Simulation summary

formula; case; functional; remark; result
m-ZrO2; nitrogen-tantalum pair (N_{O}–Ta_{Zr}), charge 0, at a 4-fold site of O, C1 symmetry, atom: the defect's N, with 1 Ta, 3 Zr and 3 O as neighbours; DFT-r2SCAN; -; "maximum eigenvalue of the atom's 3×3 on-site Hessian block (all other atoms frozen) 24.9 eV/Å²; second-largest eigenvalue of the single-atom Hessian (all other atoms frozen) 14.9 eV/Å²; lowest eigenvalue of the single-atom Hessian (all other atoms frozen) 12.1 eV/Å²"
the reaction RuH(PF3)3* → RuH(PF3)2* + PF3* on Al-terminated RuAl(100); -; harmonic transition-state theory on r²SCAN+rVV10//rev-vdW-DF2; "the same calculation in rev-vdW-DF2 missed its lab check on barriers; only an estimate, as no saddle converged"; "log10 of the forward rate coefficient in s⁻¹ at 200 °C 4.5; log10 of the forward rate coefficient in s⁻¹ at 300 °C 6.0; log10 of the forward rate coefficient in s⁻¹ at 400 °C 7.1"
the gas-phase ion-pair formation e⁻ + Al(OMe) → Al⁺ + OCH3⁻ + e⁻; -; ωB97M-V//ωB97X-D3(BJ); not checked against measurements; thermochemical threshold at 0 K 9.27 eV
thermal ALD of MoSi2 on Si-terminated tetragonal MoSi2(112) from MoF5, then SiCl4, then H2; doses: 10 Pa for 2 s then 100 Pa for 10 s then 100 Pa for 10 s, with 5 s purges; a mean-field microkinetic model on r²SCAN+rVV10//rev-vdW-DF2 (worse than guessing on published processes); "this model missed its lab check; growth from the precursor alone may be false; saturation is unsure, as dense layers rebuild the surface; no growth of MoSi2; that may be false, as this functional puts deposition too far uphill; not yet steady"; "net per-cycle Mo growth at 100 °C 0.072 atoms/nm²; net per-cycle Si growth at 100 °C 0.00 atoms/nm²"
isolated Ti atom on suspended single-layer h-BN with a V_B defect whose 3 nearest-neighbour atoms are replaced by O; -; rev-vdW-DF2 on r²SCAN+rVV10 geometries; not checked against measurements; ΔE‡ for passage through the sheet, relative to the landing site 2.15 eV
amorphous InGaZnO4; "Zn atom (bonded to 4 O; 1.66 Å from the defect) at an O vacancy (charge 0; the missing O was bonded to 1 In and 3 Zn; nearest metals Zn at 1.7 Å, Zn at 1.9 Å, In at 2.0 Å, Zn at 2.5 Å and Ga at 3.5 Å)"; DFT-r2SCAN; "not checked against measurements; a learned potential made the glass; it may ionize in a larger cell; with the core hole its sign may differ"; "initial-state ΔBE(Zn 1s) vs. the Zn mean in the defect-free film 0.58 eV; Zn 1s binding energy shift without final-state effects, relative to the same atom in the absence of the defect 0.52 eV"
AlCl3 on Si(111) whose top Si atoms each carry one F; molecular adsorption, coverage 0.87 nm⁻²; HSE06-D3//r²SCAN+rVV10; "not checked against measurements; an idealized termination"; E_ads (vs. ½ Al2Cl6) 0.07 eV
HCOOH on an a-Al2O3 surface with an OH density of 7.2 nm⁻²; molecular adsorption, coverage 0.90 nm⁻²; HSE06-D3//r²SCAN+rVV10; "not checked against measurements; one small patch, and a learned potential made the glass; the surface is metastable, as it has a lower form; at best metastable, as a reacted form is lower in r2SCAN+rVV10"; ΔE_ads (negative means binding) -1.18 eV